Computed values

Formula, Symmetry, Theory, Formation energy from the elements [eV/atom], experiment
La2MgMnNi8, P-4m2, r2SCAN meta-GGA, -0.22, -
cubic Heusler LuPt2In, -, DFT (PBE), -0.90, -
triclinic Cs34Sr7S24 (cesium strontium sulfide), P1, r2SCAN meta-GGA, -1.46, -
tetragonal K2PdBr4 (potassium palladium bromide), P4/mmm, r2SCAN meta-GGA, -1.35, formation enthalpy -908.8 kJ/mol
tetragonal PdAl2S4 (palladium aluminum sulfide), I4/m, r²SCAN+rVV10, -0.97, -
cubic Sr-Tl-In compound Sr2TlIn, Fm-3m, r2SCAN meta-GGA, -0.54, -
monoclinic CuMnVO5 (copper manganese vanadium oxide), C2/c, r2SCAN meta-GGA, -1.91, -
CsAu2Al2, I4/mmm, DFT (PBE), -0.29, -
monoclinic ordered K0.5Li0.5OsO3, C2/m, r2SCAN meta-GGA, -1.46, -
trigonal LuGeCl7, P-3, HSEsol, -1.67, -
perovskite GdMnO3, -, DFT (PBE), -2.59, -
ZnF2, P-3m1, DFT (PBE), -2.23, "ZnF2 (P42/mnm): formation enthalpy -764.4 kJ/mol, or -2.641 eV/atom (298 K, fluorine bomb calorimetry)"
hexagonal MoBe2C2 (molybdenum beryllium carbide), P6_3/mmc, DFT (PBE), -0.20, -
monoclinic RbSrThF7 (rubidium strontium thorium fluoride), P2_1/m, r2SCAN meta-GGA, -4.09, -
GdFeO3-type BiMnO3, -, r²SCAN+U+rVV10, -1.70, -
tetragonal ordered RhIn0.5Al0.5, P4/mmm, r2SCAN meta-GGA, -0.82, -